Calculated properties

## Y-Pt-Al compound Y₂Pt₃Al (P6₃/mmc), Ge substituting for Al, with 16.7% germanium
r2SCAN meta-GGA results
a: 5.545 Å
cell parameter along the c axis: 8.318 Å
average distance from the impurity site to the 6 nearest atoms: 2.695 Å
ΔV/V (per-atom volumes): 0.037 %

## Pt-Ag compound Pt₅Ag₃ (C2/m), Li substituting for Ag (site 1 of 2), site fraction 1/9
r2SCAN meta-GGA results
a: 12.22 Å
lattice parameter b: 2.767 Å
cell parameter along the c axis: 9.356 Å
average distance from the impurity site to the 12 nearest atoms: 2.798 Å
ΔV/V (per-atom volumes): -1.052 %

## TiTaNb₂C₃ (titanium tantalum niobium carbide) (R3m)
r2SCAN meta-GGA results
a: 3.120 Å
cell parameter along the c axis: 30.23 Å
volumetric mass density: 8.810 g/cm3
average nearest-neighbor distance ⟨dNN⟩: 2.167 Å
shortest interatomic distance: 2.140 Å

## AlB2-type MgB2 (P6/mmm)
r2SCAN meta-GGA results
a: 3.071 Å
cell parameter along the c axis: 3.504 Å
experiment: a = 3.086, c = 3.522 Å (hexagonal)

## Ni-Zn-Al compound Ni₄ZnAl (C2/m)
r2SCAN meta-GGA results
a: 8.395 Å
lattice parameter b: 2.597 Å
cell parameter along the c axis: 6.756 Å
volumetric mass density: 8.056 g/cm3
average nearest-neighbor distance ⟨dNN⟩: 2.475 Å
lattice angle β of the conventional cell: 113.7 degrees

## Au-Ag-Al compound Au₃Ag₃Al₂ (P6̄2m)
DFT (PBEsol) results
a: 7.223 Å
cell parameter along the c axis: 2.919 Å
volumetric mass density: 12.19 g/cm3
average nearest-neighbor distance ⟨dNN⟩: 2.719 Å
shortest interatomic distance: 2.651 Å

## AlBGaN₃ (Cmc2₁)
r2SCAN meta-GGA results
a: 2.947 Å
lattice parameter b: 15.44 Å
cell parameter along the c axis: 4.800 Å

## BaNb2O6 (Pbam), Pb substituting for Nb, 12.5% Pb
r2SCAN meta-GGA results
a: 6.155 Å
lattice parameter b: 10.53 Å
cell parameter along the c axis: 3.935 Å
average distance from the impurity site to the 6 nearest atoms: 2.153 Å
ΔV/V (per-atom volumes): 1.977 %

## AlGa₂NP₂ (P3m1)
r2SCAN meta-GGA results
a: 3.642 Å
cell parameter along the c axis: 17.97 Å

## Lu₂MoO₆ (lutetium molybdenum oxide) (I4̄2m)
HSE06 hybrid DFT results
a: 4.020 Å
cell parameter along the c axis: 15.13 Å
volumetric mass density: 7.360 g/cm3
average nearest-neighbor distance ⟨dNN⟩: 1.967 Å
shortest interatomic distance: 1.752 Å

## hexagonal GeSb₄Te₇
r2SCAN+rVV10 results
a: 4.267 Å
cell parameter along the c axis: 24.13 Å
experiment: a = 4.21, c = 23.65 Å (hexagonal)

## Ga3Al3N5Sb (P3m1)
r2SCAN+rVV10 results
a: 3.126 Å
cell parameter along the c axis: 19.06 Å

## ordered InP₀.₁₂₅As₀.₇₅Sb₀.₁₂₅ (Fmm2)
r2SCAN meta-GGA results
a: 8.684 Å
lattice parameter b: 17.36 Å
cell parameter along the c axis: 12.27 Å

## Cd2Zn5Te7 (P1)
r2SCAN meta-GGA results
a: 4.401 Å
lattice parameter b: 7.641 Å
cell parameter along the c axis: 13.26 Å

## Ba2SrIn (P1)
DFT (PBEsol) results
a: 7.361 Å
lattice parameter b: 10.60 Å
cell parameter along the c axis: 10.60 Å

## Ti2GaC MAX phase (P63/mmc), V substituting for Ga, 25% V
r2SCAN meta-GGA results
a: 3.042 Å
cell parameter along the c axis: 13.48 Å
average distance from the impurity site to the 12 nearest atoms: 2.933 Å
ΔV/V (per-atom volumes): -0.793 %

## InGa₂Sb₃ (indium gallium antimonide) (C2), Al substituting for In, site fraction 1/6
DFT (PBEsol) results
a: 7.807 Å
lattice parameter b: 9.411 Å
cell parameter along the c axis: 7.809 Å
average distance from the impurity site to the 10 nearest atoms: 3.208 Å
ΔV/V (per-atom volumes): -0.958 %

## LaNiRuGe2 (I-4m2)
r2SCAN meta-GGA results
a: 4.098 Å
cell parameter along the c axis: 10.78 Å
volumetric mass density: 8.146 g/cm3
average nearest-neighbor distance ⟨dNN⟩: 2.577 Å
shortest interatomic distance: 2.415 Å

## Y₂CoPtC (yttrium cobalt platinum carbide) (P4/mmm), Ni substituting for Co, site fraction 1/6
r2SCAN meta-GGA results
a: 4.956 Å
cell parameter along the c axis: 3.569 Å
average distance from the impurity site to the 2 nearest atoms: 1.803 Å
ΔV/V (per-atom volumes): 0.171 %

## Cd₂ZnSe₃ (cadmium zinc selenide) (P31m)
r2SCAN meta-GGA results
a: 7.304 Å
cell parameter along the c axis: 6.930 Å
volumetric mass density: 5.468 g/cm3
average nearest-neighbor distance ⟨dNN⟩: 2.538 Å
shortest interatomic distance: 2.456 Å

## In2Al5As5Sb2 (Cm)
r2SCAN meta-GGA results
a: 7.278 Å
lattice parameter b: 4.202 Å
cell parameter along the c axis: 24.13 Å

## spinel ZnGa2O4 (Fd-3m), Co substituting for Zn, 1 in 4
HSE06 hybrid DFT results
a: 8.339 Å
average distance from the impurity site to the 4 nearest atoms: 1.981 Å
ΔV/V (per-atom volumes): 0.110 %

## Rh-Ni-Cu-Zn compound RhNiCuZn (F4̄3m), Cd substituting for Cu, site fraction 1/8
r2SCAN meta-GGA results
a: 5.840 Å
average distance from the impurity site to the 8 nearest atoms: 2.612 Å
ΔV/V (per-atom volumes): 1.923 %

## Sr₃Al₂P₄ (strontium aluminum phosphide) (C2/c), Ti substituting for Al, with 25% titanium
r2SCAN meta-GGA results
a: 13.19 Å
lattice parameter b: 10.23 Å
cell parameter along the c axis: 6.722 Å
average distance from the impurity site to the 4 nearest atoms: 2.434 Å
ΔV/V (per-atom volumes): 0.913 %